PBEsol predicts that NaRbS (space group P4/nmm, tetragonal) has an electron band mass of 0.27 mₑ.
PBE+D3(BJ) predicts that ordered Mg0.8Zn0.2Se (space group I4/m, tetragonal) has an electron band mass of 0.28 mₑ.
BLYP gives AlCuFN (space group P3m1, trigonal) an electron band mass of 0.51 mₑ.
revPBE predicts that Cs2IBr (space group P4/mmm) has an electron band mass of 0.32 mₑ.
PBEsol predicts that lutetium orthotantalate (space group Pc, monoclinic) (remark: doubtful) has an electron band mass of 1.71 mₑ.
r2SCAN predicts that In5N6Sc (space group R3, rhombohedral) (on the lattice of In5AlN6) has an electron band mass of 0.15 mₑ.
PBE+D3(BJ) gives indium(II) sulfide (space group C2/m, monoclinic) (+1% biaxial strain in the (001) plane) an electron band mass of 0.26 mₑ. In the lab, unstrained InS (orthorhombic, Pnnm) shows an electron mass of 0.4 m_e.
PBEsol gives ordered In0.2Al0.8P (space group R3m, rhombohedral) (-3% uniaxial strain along [0001], other dimensions held) an electron band mass of 0.34 mₑ.
PBEsol gives Si2GeO6 (space group C2) (+0.8% biaxial strain in the (001) plane) an electron band mass of 0.53 mₑ.
PBEsol gives MgO3Zn2 (space group Cmc21, orthorhombic) an electron band mass of 0.23 mₑ.
LDA gives CdClS2Sc (space group P2/m, monoclinic) an electron band mass of 0.26 mₑ.
RPBE gives InGa2AlS6 (space group R3) an electron band mass of 0.12 mₑ.
PBEsol+D3(BJ) gives Ba2CsI2P (space group P-6m2, hexagonal) (on the lattice of CsBa2PBr2) an electron band mass of 0.46 mₑ.
LDA gives hexagonal boron nitride (+0.75% uniaxial strain along [1-100]) an electron band mass of 0.53 mₑ.
PBEsol+D3(BJ) gives LiCuO (space group I4/mmm) (+2.25% shear strain between [110] and [001]) an electron band mass of 0.57 mₑ.
WC predicts that PbSbS2Br (space group C2/m) (+2% uniaxial strain along [100]) has an electron band mass of 0.29 mₑ.